gas-phase reaction GaHF2 → GaF2 + H / a collision-limit estimate on r2SCAN-D4//PBE0-D3(BJ) (remark: not checked against measurements) / log10 of an upper bound on the high-pressure rate constant in s⁻¹ (200 °C): -19.1 / log10 of an upper bound on the high-pressure rate constant in s⁻¹ (300 °C): -12.9 / log10 of an upper bound on the high-pressure rate constant in s⁻¹ (400 °C): -8.5
gas-phase dissociative electron attachment e⁻ + Ge(CH2SiMe3)Cl3 → GeCl3⁻ + CH2SiMe3 / B2GP-PLYP-D3(BJ)//ωB97X-D3(BJ) (remark: not checked against measurements) / thermochemical threshold energy at 0 K: -0.34 eV
amorphous indium gallium zinc oxide with an atomic ratio of In:Ga:Zn = 10:1:1, O atom (neighbours In at 2.17 Å (which has 6 O), In at 2.18 Å (5 O), In at 2.33 Å (7 O), In at 2.59 Å (6 O)), defect-free, quenched sample 2, 1 eV broadening, energy scale calibrated to ZnO's measured peak / LAK with a full core hole on r2SCAN geometries (remark: such values missed their lab check; a learned potential made the glass) / onset of the O K-edge absorption (where the cross-section reaches 0.25 Mb): 530.84 eV / centroid of the O K-edge absorption (over 528 to 548 eV): 537.92 eV / peak energy of the O K-edge absorption (1st of 3 peaks): 532.5 eV / peak energy of the O K-edge absorption (2nd of 3 peaks): 536.7 eV / peak energy of the O K-edge absorption (3rd of 3 peaks): 540.6 eV
amorphous InGaZnO4 (cooled at 3 K/ps), Zn atom (bonded to 4 O at 1.92 to 2.06 Å), defect-free, quenched sample 2 / DFT-r2SCAN (remark: such values missed their lab check; a learned potential made the glass) / quadrupole coupling C_Q of ⁶⁷Zn: -20.0 MHz / field-gradient asymmetry η: 0.73
(100)-oriented freestanding β-Ga₂O₃ (C2/m) film 6 cation layers thick, indexed on a 12.2 × 3.0 × 5.8 Å cell, 2×1 cell, with 1 NH3 taken up on each face per 35 Å² cell / r2SCAN+rVV10 (remark: not checked against measurements) / mean cation Bader charge in cation layer 1 (counted from the surface, mean of both faces): 1.92 e / mean cation Bader charge in cation layer 2 (counted from the surface, mean of both faces): 1.96 e / mean cation Bader charge in cation layer 3 (counted from the surface, mean of both faces): 1.96 e
ZrO₂ in the polar orthorhombic Pca2_1 structure with V replacing 12.5% of the cations and 3.12% of the cation sites left empty for charge compensation, stress-free, one quasi-random Zr27V4O64 cell, uniform polarization reversal with oxygen crossing the cation planes, through Pbcm / r2SCAN+rVV10 (remark: not checked against measurements) / switching barrier: 132.5 meV per formula unit / energy of the reversed state relative to the start, with the dopants left in place: 7.8 meV per formula unit / spontaneous polarization (half the charge switched along c): 79.9 μC/cm²
bare molybdenum(110), MoCl5 adsorbed on a full inhibitor layer of phenol (bound by phenol → C6H5O* + ½ H2; 2.6 per nm²), 1.54 nm² cell / r2SCAN+rVV10 (remark: not checked against measurements; the adsorbed precursor is ionized, so this holds only at about one per cell) / molecular adsorption energy (negative if bound): -1.66 eV
4H-SiC, Si-site Bi, 4H polytype, hexagonal (h) Si site, charge +1, no free-carrier scattering, averaged over directions / HSE06 (partly with r2SCAN force constants) + T-matrix and Boltzmann transport (remark: the same calculation in r2SCAN missed its lab check on dopants that give free carriers; the defect's scattering is probably a little low; rough, as it's largely extrapolated to long waves; from a small supercell, whose images affect the defect strongly) / lattice thermal conductivity at 300 K (1e21 defects/cm³): 38.2 W/(m K)